Calculated properties

When Si substituting for In in Sc4InC2S in P-6m2 (1 in 4) is calculated with PBEsol, the ΔE<sub>sub</sub> is 0.39 eV.
When In replacing Hg (site 1 of 3) in Cd<sub>2</sub>Hg<sub>5</sub>Te<sub>7</sub> in I-4m2, No. 119 (1-in-10 replacement) is calculated with r²SCAN+SOC (remark: doubtful: it includes the strain energy of another functional's geometry), the ΔE<sub>sub</sub> is 0.07 eV.
When Hg replacing Ag in K<sub>2</sub>AuAgO<sub>4</sub> in Pm, No. 6 (1-in-4 replacement) is calculated with r²SCAN+D3(BJ)-ATM (remark: doubtful: it relaxed to a cell whose proportions differ from the given one's by over 8%), the ΔE<sub>sub</sub> is 0.24 eV.
We ran r²SCAN+D3(BJ) on Br replacing S (next to 4 Zn) in MgZn<sub>2</sub>S<sub>3</sub> in P31m, No. 157 (1-in-18 replacement) (remark: doubtful: it includes the strain energy of another functional's geometry) and found that its ΔE<sub>sub</sub> is 2.43 eV.